{"formula": "L12 TiIr3", "case": "W_Ir center, 1 out of 24", "xc": "BLYP", "electronic density of states near the Fermi level (within about 0.4 eV) [states/eV per atom]": 0.729}
{"formula": "cubic LaRh4Hg", "sg": "#216", "xc": "r²SCAN", "electronic density of states near the Fermi level (within about 0.4 eV) [states/eV per atom]": 1.224}
{"formula": "monoclinic HfTaVSi6", "sg": "#3", "case": "Nb_Ta center, 1 out of 4", "xc": "r²SCAN", "electronic density of states near the Fermi level (within about 0.4 eV) [states/eV per atom]": 0.275}
{"formula": "rhombohedral Ca4Ni", "sg": "#166", "xc": "BEEF-vdW", "electronic density of states near the Fermi level (within about 0.4 eV) [states/eV per atom]": 0.737}
{"formula": "cubic Mg2YAu", "sg": "#216", "case": "neutral Mg_Y center, 32-atom simulation cell", "xc": "MS1", "electronic density of states near the Fermi level (within about 0.4 eV) [states/eV per atom]": 0.498}
{"formula": "Zr6RuTe2", "sg": "P31m", "case": "neutral Te interstitial, 27-atom cell", "xc": "HISS", "electronic density of states near the Fermi level (within about 0.4 eV) [states/eV per atom]": 0.512}
{"formula": "orthorhombic Ru2Rh3CoAl6", "sg": "#69", "case": "Ga_Al center (next to 4 Rh and 4 Ru), 1 out of 12", "xc": "r²SCAN", "remark": "doubtful", "electronic density of states near the Fermi level (within about 0.4 eV) [states/eV per atom]": 0.257}
{"formula": "monoclinic VSe2", "sg": "#12", "xc": "r2SCAN+D3(BJ)", "electronic density of states near the Fermi level (within about 0.4 eV) [states/eV per atom]": 0.586}
{"formula": "monoclinic LiLa3Ti4O12", "sg": "#8", "case": "neutral V_La center (11-fold site), 40-atom simulation cell", "xc": "r2SCAN+rVV10", "electronic density of states near the Fermi level (within about 0.4 eV) [states/eV per atom]": 0.195}
{"formula": "tetragonal Hf4AgPd3Cu4", "sg": "#107", "xc": "HSE", "electronic density of states near the Fermi level (within about 0.4 eV) [states/eV per atom]": 0.322, "formation energy referenced to the P4/mmm phases of HfPdCu and HfAgCu [meV per atom]": -18.38}
{"formula": "BaVNiAsP", "sg": "C2221", "xc": "SOGGA", "electronic density of states near the Fermi level (within about 0.4 eV) [states/eV per atom]": 0.555, "spin polarization near EF [%]": 35.94, "largest on-site spin moment [μ_B]": 1.063}
{"formula": "tetragonal Pd9NiSn2", "sg": "#123", "xc": "r2SCAN-L", "remark": "not the ground state; doubtful", "electronic density of states near the Fermi level (within about 0.4 eV) [states/eV per atom]": 1.035}
{"formula": "marcasite-type RuN2", "case": "Ni_Ru center, 1 out of 8", "xc": "GGA-PBEsol", "electronic density of states near the Fermi level (within about 0.4 eV) [states/eV per atom]": 0.430}
{"formula": "monoclinic La2YAg", "sg": "#12", "case": "neutral Ag_i center, 32-atom simulation cell", "xc": "r2SCAN+D3(BJ)-ATM", "electronic density of states near the Fermi level (within about 0.4 eV) [states/eV per atom]": 1.045}
{"formula": "Hf2CoAl8", "sg": "P4/mmm", "case": "neutral Al vacancy (site 3 of 3), 33-atom cell", "xc": "OFR2", "electronic density of states near the Fermi level (within about 0.4 eV) [states/eV per atom]": 0.368}
{"formula": "monoclinic Sb2AsS2", "sg": "#12", "case": "Ga_Sb center (3-fold site), 1 out of 12", "xc": "rVV10", "remark": "doubtful: the average over energy may be far from the value at the Fermi level itself, and can even change the other way", "electronic density of states near the Fermi level (within about 0.4 eV) [states/eV per atom]": 0.036}
{"formula": "hexagonal Hf2Fe3Al", "sg": "#194", "case": "Sc_Hf center, 1 out of 12", "xc": "v2-sregTM", "electronic density of states near the Fermi level (within about 0.4 eV) [states/eV per atom]": 0.599, "spin polarization near EF [%]": 5.05, "cell spin magnetic moment [μ_B]": 21.39, "largest on-site spin moment [μ_B]": 1.546}
{"formula": "monoclinic Ba2Pd5B4", "sg": "#12", "xc": "HISS", "electronic density of states near the Fermi level (within about 0.4 eV) [states/eV per atom]": 0.198}
{"formula": "AlNbCN", "sg": "P3m1", "case": "neutral Nb vacancy (next to 4 C), 36-atom cell", "xc": "HSE", "electronic density of states near the Fermi level (within about 0.4 eV) [states/eV per atom]": 0.247}
{"formula": "trigonal TaSnS3Se", "sg": "#156", "case": "Cl_S center (site 2 of 3), 1 out of 12", "xc": "HISS", "electronic density of states near the Fermi level (within about 0.4 eV) [states/eV per atom]": 0.346}
{"formula": "trigonal TiPt4S3Se7", "sg": "#156", "case": "I_S center (site 1 of 3), 1 out of 9", "xc": "r2SCAN+D3(BJ)", "electronic density of states near the Fermi level (within about 0.4 eV) [states/eV per atom]": 0.264}
{"formula": "monoclinic Y5TeSe5", "sg": "#12", "xc": "OFR2", "electronic density of states near the Fermi level (within about 0.4 eV) [states/eV per atom]": 0.360}
{"formula": "orthorhombic HfPdAu2", "sg": "#59", "xc": "HSE", "electronic density of states near the Fermi level (within about 0.4 eV) [states/eV per atom]": 0.317}
{"formula": "ZrNi4Cu", "sg": "F-43m", "case": "neutral Zr-on-Cu antisite, 24-atom cell", "xc": "MS-PBEl", "electronic density of states near the Fermi level (within about 0.4 eV) [states/eV per atom]": 0.651}
{"formula": "orthorhombic Sr2AgGeSi2", "sg": "#69", "case": "Al_Si center, 1 out of 8", "xc": "DFT-LDA", "electronic density of states near the Fermi level (within about 0.4 eV) [states/eV per atom]": 0.301}
{"formula": "trigonal Zr2N2Te", "sg": "#164", "case": "neutral Te_Zr center, 30-atom simulation cell", "xc": "DFT-LDA", "electronic density of states near the Fermi level (within about 0.4 eV) [states/eV per atom]": 0.131}
{"formula": "monoclinic Sn3Ge5Si4", "sg": "#6", "case": "B_Si center (next to 3 Ge and 1 Si), B doping level: 12.5%", "xc": "DFT-LDA", "electronic density of states near the Fermi level (within about 0.4 eV) [states/eV per atom]": 0.130}
{"formula": "Zr3Co2PdAl3", "sg": "P31m", "case": "neutral Pd-on-Zr antisite, 27-atom cell", "xc": "GGA-PBEsol", "electronic density of states near the Fermi level (within about 0.4 eV) [states/eV per atom]": 0.666}
{"formula": "tetragonal NiCo2Se4", "sg": "#141", "xc": "r2SCAN+rVV10+SOC", "electronic density of states near the Fermi level (within about 0.4 eV) [states/eV per atom]": 0.526}
{"formula": "tetragonal ScPd5Te", "sg": "#123", "case": "P_Te center, 1 out of 4", "xc": "GGA-PBEsol", "electronic density of states near the Fermi level (within about 0.4 eV) [states/eV per atom]": 0.342}
{"formula": "In4N3P", "sg": "P3m1", "case": "neutral In vacancy (site 2 of 4), 32-atom cell", "xc": "HSE", "electronic density of states near the Fermi level (within about 0.4 eV) [states/eV per atom]": 0.207}
{"formula": "monoclinic Ta5W2VC8", "sg": "#8", "xc": "DFT-LDA", "electronic density of states near the Fermi level (within about 0.4 eV) [states/eV per atom]": 0.358}